Compound, Symmetry, Case, Method, Result
Cr2Hg2C, P-3m1, "double counting: fixed, bands: r2scan, kelvin: 600", "r2SCAN+DMFT at 600 K with a fixed double counting, paramagnetic", paramagnet's gap by DMFT 0.0 eV; paramagnet's largest lasting local moment along one axis by DMFT 1.02 μB; largest instantaneous local moment along one axis by DMFT 2.26 μB
AuGaGeO5, "Pmma, #51", -, r²SCAN, magnetic moment 0.00 μB/atom
ScNbOSe3, "R-3m, #166", -, r2SCAN+rVV10, volume 18.9 Å³/atom
InMoO3, "R3c, #161", -, HSEsol, theoretical band gap 1.20 eV